Calculated properties

reaction WCl5(g) + 5/2 chd(g) → W(s) + 5/2 C6H6(g) + 5 HCl(g), chd: 1,3-cyclohexadiene by optB88-vdW//rev-vdW-DF2 (remark: this method missed its lab check, putting depositions too far uphill) → electronic reaction energy 0.51 eV, reaction free energy with each gas at 1 bar (200 °C) -2.33 eV, reaction free energy with each gas at 1 bar (300 °C) -2.82 eV, reaction free energy with each gas at 1 bar (400 °C) -3.32 eV
hexagonal BN, Al substituting for B (Al_B), μ_tot(q = -1) = 1 μB, μ_tot(q = -2) = 0 μB by DD-r2SCAN (remark: one charge is never the lowest (negative U)) → transition level above valence band (-1/-2) 5.90 eV, transition level below conduction band (-1/-2) 0.84 eV
amorphous In-Ga-Zn oxide (In:Ga:Zn = 5:1:6), O atom (bonded to 2 In and 2 Zn; 3.69 Å from the defect) at an O vacancy holding two H (charge 0; as one H on metal and a hydroxyl; the missing O was bonded to 2 In and 1 Ga; nearest metals Ga at 1.9 Å, In at 2.3 Å, In at 2.5 Å, Zn at 3.2 Å and Zn at 3.8 Å) by r2SCAN (remark: such values missed their lab check; a learned potential made the glass; it may ionize in a larger cell) → quadrupole coupling C_Q of ¹⁷O -2.46 MHz, field-gradient asymmetry η 0.42
the transition state for diffusion of F into the Si-terminated TaSi2(10-12) surface, the most weakly bound atom of an adsorbed layer of 9.8 F atoms/nm² (10 per cell), with the others left on the surface, between its most stable site on the surface and that up to 2.15 Å deep by rev-vdW-DF2 (remark: the layer reconstructs the surface, and other reconstructions may be lower; the saddle leads to a state with another adatom moved) → height of F above the clean surface's top atoms -1.92 Å, distance from F to the nearest Si 1.77 Å, distance from F to the nearest Ta 2.05 Å, distance from F to the nearest other F of the layer 3.96 Å, Bader charge of F -0.94 e
acid dissociation [Bi(HSO4)(H2O)7]²⁺ ⇌ [Bi(SO4)(H2O)6]⁺ + H2O + H⁺ in water, ligand, in any protonation state: sulfate by ωB97M-V/SMD//B3LYP-D4 with 12 explicit outer waters plus a DLPNO-CCSD(T) correction found without them (remark: the same calculation in ωB97M-V/SMD missed its lab check; the method's mean absolute error on like measurements is 1.9 log units) → pKa at 25 °C -4.7
Pt(111) (clean surface), C atom (bonded to 3 F and C; C-F 1.33 to 1.35 Å, C-C 1.53 Å) of intact adsorbed hexafluoroacetylacetone (enol), surface concentration Γ = 0.94 nm⁻² by r2SCAN ΔSCF on r2SCAN+rVV10 geometries (remark: not checked against measurements) → core-level C 1s binding-energy shift (relative to C bonded to 3 F and C in gaseous Hhfac, 1.32, 1.34, 1.35 and 1.54 Å from its heavy neighbours, after adding the adsorbate-free surface's work function) -2.08 eV, initial-state part of the C 1s shift (relative to C bonded to 3 F and C in gaseous Hhfac, 1.32, 1.34, 1.35 and 1.54 Å from its heavy neighbours, after adding the adsorbate-free surface's work function) 0.09 eV, final-state (screening) part of the C 1s shift (relative to C bonded to 3 F and C in gaseous Hhfac, 1.32, 1.34, 1.35 and 1.54 Å from its heavy neighbours, after adding the adsorbate-free surface's work function) -2.17 eV
amorphous In-Ga oxide (In:Ga = 1:5), In atom (bonded to 5 O; 3.15 Å from the defect) at interstitial H (charge -1; as a hydroxyl; nearest metals Ga at 2.4 Å, In at 2.6 Å, Ga at 2.6 Å, Ga at 2.9 Å and In at 3.2 Å) by r2SCAN (remark: such values missed their lab check, which had only other elements; a learned potential made the glass; metals trap two of the electrons, and in HSE06 such forms are almost never as stable as charge +1; includes a lasting rearrangement of the glass) → quadrupole coupling C_Q of ¹¹⁵In 313 MHz, field-gradient asymmetry η 0.37
a Si dangling bond (backed by three O) with added F near the interface of nitrided SiO2 on Si(110), 6.1 Å into the amorphous SiO2 from interface 1 by HISS (remark: one site in one model; the site was built around H, so may be tight; a lower structure may be missing; not checked against measurements) → binding energy (positive if bound) relative to a free F atom (charge 0 before and after) 7.07 eV, binding energy (positive if bound) relative to a free F atom (Fermi level at the VBM of Si) 6.49 eV, binding energy (positive if bound) relative to a free F atom (Fermi level at mid-gap of Si) 7.07 eV, binding energy (positive if bound) relative to a free F atom (Fermi level at the CBM of Si) 7.07 eV
O vacancy near the interface of HfO2/SiO2 on Si(001) (model 2), d = 1.1 Å on the amorphous HfO2 side of interface 3 (second SiO2/HfO2 interface), bonded to 2 Hf and 1 Si by HSE06 (remark: one site in one model; includes a wider rearrangement of the stack; not converged with the cell's size; a lower structure may be missing; this method missed its lab check) → effective correlation energy U (charge +1) -2.04 eV
MgAl2O4 (space group Fd-3m, No. 227), spinel structure, uniaxial tension along [110], other stresses relaxed by PBEsol → true tensile stress (at 15% tensile strain) 22.6 GPa
amorphous indium-gallium oxide (1:2 In:Ga), O atom (bonded to 3 In and 1 Ga at 1.90 to 2.28 Å), melt-quench model no. 7, without defects by LAK on r2SCAN geometries (remark: such values missed their lab check; a learned potential made the glass) → quadrupole coupling C_Q of ¹⁷O 1.97 MHz
amorphous gallium-zinc oxide (1:2 Ga:Zn), O atom (bonded to 4 Zn; 2.70 Å from the defect) at an O vacancy holding one H (charge -1; as H on metal; the missing O was bonded to 1 Ga and 3 Zn; nearest metals Ga at 1.8 Å, Zn at 2.1 Å, Zn at 2.2 Å, Zn at 2.8 Å and Zn at 3.2 Å) by r2SCAN (remark: not checked against measurements; a learned potential made the glass; metals trap two of the electrons, and in HSE06 such forms are almost never as stable as charge +1; without the cell's charged background, about 0.2 eV higher per unit of positive charge; with the core hole its sign may differ) → initial-state O 1s binding-energy shift (relative to its element's mean in the defect-free film) -0.02 eV, initial-state O 1s binding-energy shift (relative to the same atom without the defect) 0.13 eV
TaP (space group I41md, No. 109), freestanding 2.85-nm-thick (001)-oriented thin film, 20 atomic layers thick, inequivalent surfaces, Ta termination on top, in-plane current along the less conductive <100> direction at 300 K by RPBE on rescaled r2SCAN geometries (remark: not checked against measurements; functionals differ widely on its moments) → ballistic conductance per width 8.67 G₀/nm, ballistic conductance per cross-sectional area 0.234 ×10¹⁵ S/m², ratio to the bulk's ballistic conductance per area 4.64, ratio to the bulk's conductivity (at the same constant relaxation time) 3.26, share of the ballistic conductance in the majority spin channel 53 %
4H-SiC (P63mc) with Cd on 1.56% of the C sites (7.6×10²⁰ cm⁻³), periodic array of neutral dopants, site beside 4 Si (hexagonal), at the undoped r2SCAN lattice, site symmetry 3m, no spin-orbit coupling by LAK on r2SCAN geometries (remark: not checked against measurements) → magnetic moment per dopant 2 μB, magnetic moment on Cd 0.42 μB, magnetic moment on Cd's neighbors 0.45 μB
amorphous indium-zinc oxide (1:1 In:Zn), O atom (bonded to 2 In and 2 Zn at 1.99 to 2.20 Å), melt-quench model no. 5, without defects by r2SCAN with semicore states (remark: such values missed their lab check; a learned potential made the glass) → quadrupole coupling C_Q of ¹⁷O -3.28 MHz
regular Ga-O bond near the interface of Al2O3-covered Al0.25Ga0.75N(0001), 0.1 Å into the amorphous Al2O3 from interface 1, the Ga face, (0001), of Al0.25Ga0.75N against Al2O3, total charge 0, reaction: Ga-O + H2 → Ga-H + H-O by HSE06 + transition-state theory with a kT/h prefactor (remark: one path at one site in one model; not checked against measurements) → log10 of the zero-point-corrected forward rate per second (at 125 °C) 1.8, log10 of the zero-point-corrected forward rate per second (at 400 °C) 6.6, log10 of the zero-point-corrected reverse rate per second (at 125 °C) 7.1, log10 of the zero-point-corrected reverse rate per second (at 400 °C) 9.7
rutile GeO2, Ru substituting for Ge (Ru_Ge), μ_tot(q = 0) = 2 μB, μ_tot(q = -1) = 1 μB by DD-r2SCAN → mass-weighted displacement ΔQ between the charge states (0/-1) 0.81 amu^½ Å, largest displacement of an atom between the charge states (0/-1) 0.05 Å
gaseous SiF2(OSiH3), name: difluoro(siloxo)silicon by binary-encounter-Bethe (BEB) theory on G0W0 levels//ωB97X-D3(BJ) (remark: not checked against measurements) → total electron-impact ionization cross section at 10 eV 0.00557 Å², total electron-impact ionization cross section at 12 eV 0.134 Å², total electron-impact ionization cross section at 15 eV 0.718 Å², total electron-impact ionization cross section at 20 eV 2.58 Å², total electron-impact ionization cross section at 30 eV 5.90 Å², total electron-impact ionization cross section at 50 eV 8.92 Å²
an O dangling bond (backed by one Si) with added H near the interface of amorphous SiO2 on monolayer MoS2, 0.7 Å into the amorphous SiO2 from interface 2 by r2SCAN+rVV10 (remark: one site in one model; includes a wider rearrangement of the stack; a lower structure may be missing; the same calculation in HSE06 missed its lab check) → binding energy (positive if bound) relative to a free H atom (Fermi level at mid-gap of monolayer MoS2) 4.64 eV, binding energy (positive if bound) relative to a free H atom (Fermi level at the CBM of monolayer MoS2) 3.77 eV
reaction Ru(hfac)2(CO)2* + H* → Ru(hfac)(CO)2* + Hhfac* on Ru(0001) precovered with 5.0 H per nm², 1.59 nm² cell, Hhfac: hexafluoroacetylacetone (enol), hfac: hexafluoroacetylacetonate by rev-vdW-DF2 (remark: this method missed its lab check on clean surfaces' barriers; the layer rearranges into a higher form than its reference, and a lower one may exist; the search may have missed a lower arrangement of the layer; DFT didn't follow the whole path) → activation barrier from the separately adsorbed reactants 1.03 eV
a shorted capacitor of polar (Pca21) Hf0.5Zr0.5O2 (111) between Ru(0001) electrodes, 6 cation planes thick, ordered alloy, hcp Ru strained to fit the film, abrupt single-domain model, polarization counted from cubic fluorite, with In in place of all the outermost cations and 1/2 O removed for each outermost cation at its top interface, at the top electrode by RPBE on r2SCAN+rVV10 geometries (remark: the same calculation in r2SCAN+rVV10 missed its lab check; includes any change in the interface's bonding) → change in the electron barrier on polarization switching (pointing away from the electrode minus toward it) -0.22 eV
amorphous oxide with a metal composition of In:Ga:Zn = 2:1:3, O atom (neighbours Ga at 1.82 Å (which has 4 O), Zn at 1.90 Å (4 O), In at 2.21 Å (6 O), In at 2.63 Å (6 O)), pristine, quenched model 3, 1 eV broadening, energies calibrated against the measured ZnO peak by LAK with a full core hole on r2SCAN geometries (remark: such values missed their lab check; a learned potential made the glass) → onset of the O K-edge absorption (where the cross-section reaches 0.25 Mb) 532.12 eV, centroid of the O K-edge absorption (over 528 to 548 eV) 538.54 eV, peak energy of the O K-edge absorption (1st of 3 peaks) 533.8 eV, peak energy of the O K-edge absorption (2nd of 3 peaks) 538.2 eV, peak energy of the O K-edge absorption (3rd of 3 peaks) 546.0 eV
protolytic elimination of HCl from TaH2Cl3 + H2 to form TaH3Cl2 in the gas phase by transition-state theory with Eckart tunneling on PW6B95-D3(BJ)//ωB97X-D3(BJ) (remark: the same calculation in ωB97M-V missed its lab check on rates) → log10 of the rate constant in cm³ molecule⁻¹ s⁻¹ (100 °C, high-pressure limit) -30.6, log10 of the rate constant in cm³ molecule⁻¹ s⁻¹ (200 °C, high-pressure limit) -26.5, log10 of the rate constant in cm³ molecule⁻¹ s⁻¹ (300 °C, high-pressure limit) -23.8, log10 of the rate constant in cm³ molecule⁻¹ s⁻¹ (400 °C, high-pressure limit) -21.9
amorphous form of AlOF, ligand transfer F* + Al(C2H5)3 → C2H5* + AlF(C2H5)2, which hands C2H5 to a top Al atom (originally bonded to 4 F and 2 O), A = 1.39 nm² per surface cell by r2SCAN+rVV10 (remark: not checked against measurements; one site of one small amorphous model; the starting site has a lower form) → energy of the most strongly bound state found (relative to the separated reactants) -2.27 eV, reaction energy (from the most strongly bound state found to the separated products) 2.06 eV